Crystal & Space group & System & Method & Remark & Result \\
\hline
Cs2K2CdP2 & R-3m & - & GGA-PBEsol & - & mean atomic volume 39.3 Å³ per atom \\
manganese monoselenide & Pmm2, no. 25 & Cr atom occupying a Mn lattice site (7-fold site), 1/12 substitution & r2SCAN+rVV10 & doubtful: it includes the strain energy of another functional's geometry & substitution energy E_sub 0.57 eV \\
Al3Ga2N8Sc3 & P3m1, no. 156 & Zn atom occupying a Ga lattice site (site 2 of 2), 1/6 substitution & r²SCAN & doubtful: the moment doesn't fit the electron count, so bands are partly filled on this k-mesh & M_tot per cell 0.750 μB; largest local magnetic moment (spin contribution) 0.130 μB \\
BaHfSe3(001) & Cmcm, no. 63 & t_film = 7.8 Å & HSE & - & conduction band minimum below the vacuum level 3.04 eV \\